Computed values

## LuRhO3 [#62], temperature: 300
Boltzmann equation in PET-MAD, on a structure that the potential relaxed and DFT didn't results
average phonon linewidth-to-frequency ratio at 300 K from the Boltzmann transport equation with a machine-learned interatomic potential: 9.4 %

## Na2Ca3I8 [#166], temperature: 300
Boltzmann equation in PET-MAD, on a structure that the potential relaxed and DFT didn't results
average phonon linewidth-to-frequency ratio at 300 K from the Boltzmann transport equation with a machine-learned interatomic potential: 8.5 %

## Li2Se2 [#194], temperature: 300, grain: 50
Boltzmann equation in PET-MAD, on a structure that the potential relaxed and DFT didn't results
average phonon linewidth-to-frequency ratio at 300 K from the Boltzmann transport equation with a machine-learned interatomic potential: 14.2 %

## LaAuTe2 [#19], temperature: 300
Boltzmann equation in PET-MAD, on a structure that the potential relaxed and DFT didn't results
average phonon linewidth-to-frequency ratio at 300 K from the Boltzmann transport equation with a machine-learned interatomic potential: 20.2 %

## RbHfBO4 [P-62m], temperature: 300
Boltzmann equation in PET-MAD, on a structure that the potential relaxed and DFT didn't results
average phonon linewidth-to-frequency ratio at 300 K from the Boltzmann transport equation with a machine-learned interatomic potential: 12.6 %

## KZnVO4 [#33], temperature: 300
Boltzmann equation in PET-MAD, on a structure that the potential relaxed and DFT didn't results
average phonon linewidth-to-frequency ratio at 300 K from the Boltzmann transport equation with a machine-learned interatomic potential: 12.6 %

## Cs2BaBeI6 [#36], temperature: 300
Boltzmann equation in PET-MAD, on a structure that the potential relaxed and DFT didn't results
average phonon linewidth-to-frequency ratio at 300 K from the Boltzmann transport equation with a machine-learned interatomic potential: 8.9 %

## MgPo [#225], temperature: 300
Boltzmann equation in PET-MAD, on a structure that the potential relaxed and DFT didn't results
average phonon linewidth-to-frequency ratio at 300 K from the Boltzmann transport equation with a machine-learned interatomic potential: 14.1 %

## Cs2K3TlO4 [#26], temperature: 300
Boltzmann equation in PET-MAD, on a structure that the potential relaxed and DFT didn't results
average phonon linewidth-to-frequency ratio at 300 K from the Boltzmann transport equation with a machine-learned interatomic potential: 9.6 %